| crystal | symmetry | theory | result |
|---|---|---|---|
| Cs2AsP2 | Fmmm | DFT (r2SCAN) | electron density-of-states effective mass 1.285 m₀; m*e along the lightest axis 0.76 m₀; electron effective mass in the heaviest direction 2.03 m₀; splitting between the lowest and next conduction bands at the conduction band minimum 0.49 eV; hole density-of-states effective mass 0.981 m₀; smallest principal effective mass of holes 0.562 m₀ |
| CaGeTe2 | Fd-3m | r²SCAN+rVV10 | electron density-of-states effective mass 1.98 m₀; m*e along the lightest axis 0.44 m₀; electron effective mass in the heaviest direction 0.44 m₀; splitting between the lowest and next conduction bands at the conduction band minimum 0.23 eV; hole density-of-states effective mass 5.22 m₀; smallest principal effective mass of holes 0.82 m₀ |
| cubic In2ZnS4 | - | r²SCAN+rVV10 | electron density-of-states effective mass 0.16 m₀; m*e along the lightest axis 0.17 m₀; electron effective mass in the heaviest direction 0.17 m₀; splitting between the lowest and next conduction bands at the conduction band minimum 0.13 eV; hole density-of-states effective mass 9.80 m₀; smallest principal effective mass of holes 1.53 m₀ |
| WSe2 | P-6m2 | r²SCAN+D4 | electron density-of-states effective mass 2.10 m₀; minimum interband spacing to the next-higher band over near-edge electron states 0.81 eV; m*e along the lightest axis 0.64 m₀; electron effective mass in the heaviest direction 0.65 m₀; splitting between the lowest and next conduction bands at the conduction band minimum 0.97 eV; hole density-of-states effective mass 1.30 m₀ |
| BaLa2S4 | I-42d | DFT (r2SCAN) | electron density-of-states effective mass 0.83 m₀; m*e along the lightest axis 0.75 m₀; electron effective mass in the heaviest direction 1.06 m₀; splitting between the lowest and next conduction bands at the conduction band minimum 0.05 eV; hole density-of-states effective mass 2.83 m₀; smallest principal effective mass of holes 0.88 m₀ |
| MgCaGe | Pnma | r²SCAN+rVV10 | electron density-of-states effective mass 1.26 m₀; m*e along the lightest axis 0.36 m₀; electron effective mass in the heaviest direction 1.53 m₀; splitting between the lowest and next conduction bands at the conduction band minimum 0.00 eV; hole density-of-states effective mass 0.39 m₀; smallest principal effective mass of holes 0.14 m₀ |
| SrN6 | Fddd | DFT (r2SCAN) | electron density-of-states effective mass 0.98 m₀; m*e along the lightest axis 0.59 m₀; electron effective mass in the heaviest direction 2.56 m₀; splitting between the lowest and next conduction bands at the conduction band minimum 0.62 eV; hole density-of-states effective mass 15.90 m₀; smallest principal effective mass of holes 2.81 m₀ |
| LiCrS2 | R3m | DFT (r2SCAN) | electron density-of-states effective mass 2.91 m₀; m*e along the lightest axis 0.96 m₀; electron effective mass in the heaviest direction 4.95 m₀; splitting between the lowest and next conduction bands at the conduction band minimum 0.27 eV; hole density-of-states effective mass 2.92 m₀; smallest principal effective mass of holes 2.47 m₀ |
| Sn2OS | P4/nmm | DFT (r2SCAN) | electron density-of-states effective mass 0.39 m₀; m*e along the lightest axis 0.27 m₀; electron effective mass in the heaviest direction 0.48 m₀; splitting between the lowest and next conduction bands at the conduction band minimum 1.20 eV; hole density-of-states effective mass 1.20 m₀; smallest principal effective mass of holes 0.79 m₀ |
| RbCa2Ta3O10 | P4/mmm | DFT (r2SCAN) | electron density-of-states effective mass 0.88 m₀; m*e along the lightest axis 0.30 m₀; splitting between the lowest and next conduction bands at the conduction band minimum 0.27 eV; hole density-of-states effective mass 9.71 m₀; smallest principal effective mass of holes 2.28 m₀; energy separation to the next band at the valence band maximum 0.00 eV |
| delafossite GaCuO2 | - | DFT (r2SCAN) | electron density-of-states effective mass 0.50 m₀; m*e along the lightest axis 0.40 m₀; electron effective mass in the heaviest direction 0.57 m₀; splitting between the lowest and next conduction bands at the conduction band minimum 4.21 eV; hole density-of-states effective mass 14.12 m₀; smallest principal effective mass of holes 1.60 m₀ |
| SnI2 | C2/m | r²SCAN+rVV10 | electron density-of-states effective mass 0.45 m₀; m*e along the lightest axis 0.26 m₀; electron effective mass in the heaviest direction 0.83 m₀; splitting between the lowest and next conduction bands at the conduction band minimum 0.52 eV; hole density-of-states effective mass 1.08 m₀; smallest principal effective mass of holes 0.51 m₀ |
| InOI | Pmmn | DFT (r2SCAN) | electron density-of-states effective mass 0.23 m₀; m*e along the lightest axis 0.20 m₀; electron effective mass in the heaviest direction 0.29 m₀; splitting between the lowest and next conduction bands at the conduction band minimum 2.23 eV; hole density-of-states effective mass 3.55 m₀; smallest principal effective mass of holes 0.39 m₀ |
| Ga3BO6 | Pnma | DFT (r2SCAN) | electron density-of-states effective mass 0.34 m₀; m*e along the lightest axis 0.33 m₀; electron effective mass in the heaviest direction 0.36 m₀; splitting between the lowest and next conduction bands at the conduction band minimum 2.37 eV; hole density-of-states effective mass 9.87 m₀; smallest principal effective mass of holes 1.85 m₀ |
| PbBa3S4 | I4/mmm | DFT (r2SCAN) | electron density-of-states effective mass 0.89 m₀; m*e along the lightest axis 0.24 m₀; electron effective mass in the heaviest direction 4.43 m₀; splitting between the lowest and next conduction bands at the conduction band minimum 0.19 eV; hole density-of-states effective mass 0.92 m₀; smallest principal effective mass of holes 0.33 m₀ |
| Ruddlesden-Popper PbBa2O4 | I4/mmm | DFT (r2SCAN) | electron density-of-states effective mass 0.47 m₀; m*e along the lightest axis 0.44 m₀; electron effective mass in the heaviest direction 0.51 m₀; splitting between the lowest and next conduction bands at the conduction band minimum 3.12 eV; hole density-of-states effective mass 7.03 m₀; smallest principal effective mass of holes 1.98 m₀ |
| MoPbO4 | Cmcm | DFT (r2SCAN) | electron density-of-states effective mass 4.15 m₀; m*e along the lightest axis 1.55 m₀; electron effective mass in the heaviest direction 4.06 m₀; splitting between the lowest and next conduction bands at the conduction band minimum 0.47 eV; hole density-of-states effective mass 3.39 m₀; smallest principal effective mass of holes 0.96 m₀ |
| Mn3SeS2 | Immm | r²SCAN+rVV10 | electron density-of-states effective mass 3.41 m₀; m*e along the lightest axis 1.30 m₀; electron effective mass in the heaviest direction 2.35 m₀; splitting between the lowest and next conduction bands at the conduction band minimum 0.49 eV; hole density-of-states effective mass 0.50 m₀; smallest principal effective mass of holes 0.22 m₀ |
| ReLiO4 | P-42_1m | DFT (r2SCAN) | electron density-of-states effective mass 12.38 m₀; m*e along the lightest axis 2.76 m₀; electron effective mass in the heaviest direction 36.95 m₀; splitting between the lowest and next conduction bands at the conduction band minimum 0.09 eV; hole density-of-states effective mass 2.40 m₀; smallest principal effective mass of holes 1.57 m₀ |
| HgCsCl3 | P4/mbm | r²SCAN+rVV10 | electron density-of-states effective mass 0.68 m₀; m*e along the lightest axis 0.53 m₀; electron effective mass in the heaviest direction 0.66 m₀; splitting between the lowest and next conduction bands at the conduction band minimum 3.84 eV; hole density-of-states effective mass 0.93 m₀; smallest principal effective mass of holes 0.63 m₀ |
| NbNa5O5 | C2/c | DFT (r2SCAN) | electron density-of-states effective mass 0.57 m₀; m*e along the lightest axis 0.52 m₀; electron effective mass in the heaviest direction 0.62 m₀; splitting between the lowest and next conduction bands at the conduction band minimum 0.89 eV; hole density-of-states effective mass 10.81 m₀; smallest principal effective mass of holes 4.69 m₀ |
| ZnGa2O4 | Pbam | DFT (r2SCAN) | electron density-of-states effective mass 0.249 m₀; m*e along the lightest axis 0.238 m₀; electron effective mass in the heaviest direction 0.266 m₀; splitting between the lowest and next conduction bands at the conduction band minimum 2.53 eV; hole density-of-states effective mass 1.467 m₀; smallest principal effective mass of holes 0.997 m₀ |
| Be2Li2SiTe5 | C2 | DFT (r2SCAN) | electron density-of-states effective mass 1.52 m₀; m*e along the lightest axis 0.59 m₀; electron effective mass in the heaviest direction 1.49 m₀; splitting between the lowest and next conduction bands at the conduction band minimum 0.75 eV; hole density-of-states effective mass 0.69 m₀; smallest principal effective mass of holes 0.26 m₀ |
| Hg2AgAsBr2 | I-42d | r²SCAN+rVV10 | electron density-of-states effective mass 0.15 m₀; m*e along the lightest axis 0.15 m₀; electron effective mass in the heaviest direction 0.18 m₀; splitting between the lowest and next conduction bands at the conduction band minimum 2.96 eV; hole density-of-states effective mass 1.13 m₀; smallest principal effective mass of holes 1.15 m₀ |